First-principles data

VFeRuSi (space group #216), double counting: fixed, bands: pbesol, kelvin: 600
functional: PBEsol+DMFT at 600 K with a fixed double counting, paramagnetic
E$_g$ (DMFT, paramagnetic): 0.0 eV
effective mass enhancement from dynamical mean-field theory: 1.80
Sommerfeld coefficient γ per formula unit from DMFT: 25.4 mJ/(mol K²)
largest long-lived local moment of the paramagnet along a single axis from dynamical mean-field theory: 0.79 μ_B
largest equal-time local moment along one axis in DMFT: 1.81 μ_B

V$_3$CrGa$_2$N$_2$ (space group #156), double counting: following, bands: r2scan, kelvin: 600
functional: r2SCAN+DMFT at 600 K, paramagnetic
E$_g$ (DMFT, paramagnetic): 0.0 eV
long-lived local magnetic moment (DMFT): 1.76 μ_B
instantaneous local moment from dynamical mean-field theory: 2.55 μ_B

TiMnSn$_4$ (space group #180), double counting: fixed, bands: r2scan, kelvin: 600
functional: r2SCAN+DMFT at 600 K with a fixed double counting, paramagnetic
E$_g$ (DMFT, paramagnetic): 0.0 eV
instantaneous local moment from dynamical mean-field theory: 3.16 μ_B

Cr$_6$PdGa$_4$ (space group #123), u: 4.9, double counting: fixed, bands: pbesol, kelvin: 600
functional: PBEsol+DMFT at 600 K with U = 4.9 eV and a fixed double counting, paramagnetic
E$_g$ (DMFT, paramagnetic): 0.0 eV
effective mass enhancement from dynamical mean-field theory: 1.37
Sommerfeld coefficient γ per formula unit from DMFT: 30.4 mJ/(mol K²)
largest long-lived local moment of the paramagnet along a single axis from dynamical mean-field theory: 0.33 μ_B
largest equal-time local moment along one axis in DMFT: 2.00 μ_B

MnGaSi (space group #129), double counting: fixed, bands: pbesol, kelvin: 600
functional: PBEsol+DMFT at 600 K with a fixed double counting, paramagnetic
E$_g$ (DMFT, paramagnetic): 0.3 eV
largest long-lived local moment of the paramagnet along a single axis from dynamical mean-field theory: 0.11 μ_B
largest equal-time local moment along one axis in DMFT: 1.79 μ_B

FeRu$_3$ (space group #194), double counting: fixed, bands: pbesol, kelvin: 600
functional: PBEsol+DMFT at 600 K with a fixed double counting, paramagnetic
E$_g$ (DMFT, paramagnetic): 0.0 eV
effective mass enhancement from dynamical mean-field theory: 1.39
Sommerfeld coefficient γ per formula unit from DMFT: 10.9 mJ/(mol K²)
largest long-lived local moment of the paramagnet along a single axis from dynamical mean-field theory: 0.53 μ_B
largest equal-time local moment along one axis in DMFT: 2.00 μ_B

TiFeP (space group #62), double counting: fixed, bands: r2scan, kelvin: 600
functional: r2SCAN+DMFT at 600 K with a fixed double counting, paramagnetic
E$_g$ (DMFT, paramagnetic): 0.0 eV

NiPtSi$_2$ (space group #11)
functional: PBEsol+DMFT at 600 K with a fixed double counting, paramagnetic
E$_g$ (DMFT, paramagnetic): 0.0 eV
effective mass enhancement from dynamical mean-field theory: 1.10
Sommerfeld coefficient γ per formula unit from DMFT: 3.8 mJ/(mol K²)
largest equal-time local moment along one axis in DMFT: 0.98 μ_B
largest long-lived local moment of the paramagnet along a single axis from dynamical mean-field theory: 0.00 μ_B

Ti$_5$Si (space group #155)
functional: r2SCAN+DMFT at 600 K with a fixed double counting, paramagnetic
E$_g$ (DMFT, paramagnetic): 0.0 eV
effective mass enhancement from dynamical mean-field theory: 1.17
Sommerfeld coefficient γ per formula unit from DMFT: 11.6 mJ/(mol K²)
largest equal-time local moment along one axis in DMFT: 1.64 μ_B
largest long-lived local moment of the paramagnet along a single axis from dynamical mean-field theory: 0.13 μ_B

Ti$_4$Mn$_4$Al (space group #51), double counting: fixed, bands: pbesol, kelvin: 600
functional: PBEsol+DMFT at 600 K with a fixed double counting, paramagnetic
E$_g$ (DMFT, paramagnetic): 0.0 eV
effective mass enhancement from dynamical mean-field theory: 2.07
Sommerfeld coefficient γ per formula unit from DMFT: 73.7 mJ/(mol K²)
largest long-lived local moment of the paramagnet along a single axis from dynamical mean-field theory: 1.59 μ_B
largest equal-time local moment along one axis in DMFT: 2.48 μ_B

ScNbFe$_3$Ge (space group #186), double counting: fixed, bands: pbesol, kelvin: 600
functional: PBEsol+DMFT at 600 K with a fixed double counting, paramagnetic
E$_g$ (DMFT, paramagnetic): 0.0 eV
effective mass enhancement from dynamical mean-field theory: 2.64
Sommerfeld coefficient γ per formula unit from DMFT: 99.3 mJ/(mol K²)
largest long-lived local moment of the paramagnet along a single axis from dynamical mean-field theory: 1.10 μ_B
largest equal-time local moment along one axis in DMFT: 2.05 μ_B

Co$_2$Al$_2$Si (space group #164), double counting: fixed, bands: pbesol, kelvin: 600
functional: PBEsol+DMFT at 600 K with a fixed double counting, paramagnetic
E$_g$ (DMFT, paramagnetic): 0.0 eV
effective mass enhancement from dynamical mean-field theory: 1.28
Sommerfeld coefficient γ per formula unit from DMFT: 9.0 mJ/(mol K²)
largest long-lived local moment of the paramagnet along a single axis from dynamical mean-field theory: 0.11 μ_B
largest equal-time local moment along one axis in DMFT: 1.31 μ_B